First-principles data

| Compound | Symmetry | Theory | Electron band mass [m_0] |
|---|---|---|---|
| IrKRbCsBr6 | F-43m, No. 216 | rev-vdW-DF2 | 0.59 |
| B3N2P | C222 | HLE17 | 0.41 |